Simulation summary

hexagonal ZrNi2Ge [No. 194], +1.6% biaxial strain in the (0001) plane by SevenNet-0 (machine-learned potential) → volume 15 Å³/atom
trigonal LaLiCdAs2 [No. 156], +1.5% biaxial strain in the (0001) plane, other dimensions held by mTASK → hole mass (harmonic mean over directions) 0.308 m_e
monoclinic Ga6AlInAs7Sb [No. 8], -1.5% uniaxial strain along [001] by r²SCAN → hole mass (harmonic mean over directions) 0.151 m_e, energy relative to the unstrained cell 1.987 meV/atom, uniaxial stress, positive in tension -1.686 GPa
monoclinic Zr4Pt4SnGeSi2 [No. 6], +2.4% uniaxial strain along [001] by HSE06 → lattice constant a 7.559 Å, lattice constant b 4.328 Å, lattice constant c 7.747 Å, density 9.728 g/cm³, mean distance to the nearest neighbour 2.644 Å, shortest distance from Ge to its first shell of neighbours 2.645 Å